Simulation summary

Task: estimate the HSEsol, of the electrons alone, at long wavelengths result for sulvanite Cu₃NbSe₄.
Answer: birefringence 0.000 and refractive index 2.498

Task: estimate the r2SCAN, of the electrons alone, at long wavelengths result for Zr7O11N2 in P1.
Answer: birefringence 0.023 and refractive index 2.353

Task: estimate the HSE06, on the structure from r2SCAN, of the electrons alone, at long wavelengths result for Ca5VO6 in C2/m.
Answer: birefringence 0.004 and refractive index 1.915

Q: What does r2SCANh, of the electrons alone, at long wavelengths give for Hf2TiO6 in P42/mnm?
A: The birefringence is 0.128 and the refractive index is 2.193.

Task: estimate the r2SCAN, of the electrons alone, at long wavelengths result for Cu₂HgSiTe₃S in Cm.
Answer: birefringence 0.420 and refractive index 3.496

Q: What does r2SCAN, of the electrons alone, at long wavelengths give for rock-salt BaO in Fm-3m?
A: The birefringence is 0.000 and the refractive index is 1.970.
Experiment gives it a refractive index of 1.98 (at 589.3 nm, 293 K).

Task: estimate the r2SCAN, of the electrons alone, at long wavelengths result for YInSe₃ in R3m.
Answer: birefringence 0.010 and refractive index 2.632

Q: What does r2SCAN0, of the electrons alone, at long wavelengths give for Ca3CdO4 in Cmmm?
A: The birefringence is 0.012 and the refractive index is 1.872.

Q: What does r2SCAN0, of the electrons alone, at long wavelengths give for Sr₃Ga₄O₉ in P1̄?
A: The birefringence is 0.015 and the refractive index is 1.697.

Task: estimate the r2SCANh, of the electrons alone, at long wavelengths result for scheelite-type SrMoO₄.
Answer: birefringence 0.000 and refractive index 1.828
Experiment gives SrMoO4 (I41/a) a refractive index of 1.94 (scheelite, single crystal).

Task: estimate the r2SCAN, of the electrons alone, at long wavelengths result for SiSeS in P21/c.
Answer: birefringence 0.350 and refractive index 2.179

Task: estimate the r2SCAN, of the electrons alone, at long wavelengths result for Sr2DyTaO6 in P21/c.
Answer: birefringence 0.010 and refractive index 2.016

Task: estimate the r2SCAN, of the electrons alone, at long wavelengths result for Ce₃GeO₈ in I4̄2m.
Answer: birefringence 0.022 and refractive index 2.533

Q: What does r2SCAN+U, of the electrons alone, at long wavelengths give for SrZnV₂O₇ in P2₁/c?
A: The birefringence is 0.174 and the refractive index is 1.940.

Task: estimate the HSE06, of the electrons alone, at long wavelengths result for α-LiAlO₂ in R3̄m.
Answer: birefringence 0.049 and refractive index 1.702
Experimentally, LiAlO2 (orthorhombic, Pna21) has a refractive index of 1.604 (at 589 nm, least principal value).

Q: What does r2SCAN0, of the electrons alone, at long wavelengths give for YPtF7 in P21?
A: The birefringence is 0.014 and the refractive index is 1.546.

Q: What does r2SCAN, of the electrons alone, at long wavelengths give for MgZn7O8 in P3m1?
A: The birefringence is 0.013 and the refractive index is 2.011.

Q: What does r2SCANh, of the electrons alone, at long wavelengths give for Sc₄As₂O₉ in P1?
A: The birefringence is 0.105 and the refractive index is 1.934.

Q: What does r2SCANh, of the electrons alone, at long wavelengths give for ordered Ba₀.₂₅Sr₀.₇₅TiO₃ in P4/mmm?
A: The birefringence is 0.001 and the refractive index is 2.305.

Task: estimate the r2SCANh, of the electrons alone, at long wavelengths result for Ag₂InBSe₄ in I4̄.
Answer: birefringence 0.024 and refractive index 2.727

Task: estimate the r2SCAN, of the electrons alone, at long wavelengths result for Sr₃Ge₂As₄ in P2₁/c.
Answer: birefringence 0.270 and refractive index 3.120

Q: What does HSE06, of the electrons alone, at long wavelengths give for HgTeO4 in P2/c?
A: The birefringence is 0.271 and the refractive index is 1.915.

Q: What does r2SCANh, of the electrons alone, at long wavelengths give for Zn₂ScSbO₆ in R3?
A: The birefringence is 0.086 and the refractive index is 2.003.

Task: estimate the r2SCANh, of the electrons alone, at long wavelengths result for thortveitite-type Mg₂As₂O₇.
Answer: birefringence 0.045 and refractive index 1.696

Q: What does HSE06, on the structure from r2SCAN, of the electrons alone, at long wavelengths give for alpha-Mn₃O₄?
A: The birefringence is 0.290 and the refractive index is 2.176.
Experiment gives it a size of the birefringence of 0.31 (hausmannite, at 589 nm) and a refractive index of 2.46.

Task: estimate the r2SCAN, of the electrons alone, at long wavelengths result for Cs₃HgI₅ in Pbca.
Answer: birefringence 0.022 and refractive index 1.864

Q: What does HSEsol, of the electrons alone, at long wavelengths give for HgCdTe2 in R3m?
A: The birefringence is 0.067 and the refractive index is 3.102.

Q: What does HSE06, of the electrons alone, at long wavelengths give for BaPbAl₄O₈ in Imm2?
A: The birefringence is 0.017 and the refractive index is 1.783.

Q: What does r2SCANh, of the electrons alone, at long wavelengths give for BaW2O6 in C2/m?
A: The birefringence is 0.576 and the refractive index is 2.097.

Q: What does r2SCANh, of the electrons alone, at long wavelengths give for SnNb₂O₆ in C2/c?
A: The birefringence is 0.255 and the refractive index is 2.412.

Q: What does HSE06, on the structure from r2SCAN+U, of the electrons alone, at long wavelengths give for Mn₂Ti₃O₈ in C2/m?
A: The birefringence is 0.230 and the refractive index is 2.171.

Q: What does r2SCANh, of the electrons alone, at long wavelengths give for CuGaTeSe in Cc?
A: The birefringence is 0.043 and the refractive index is 3.017.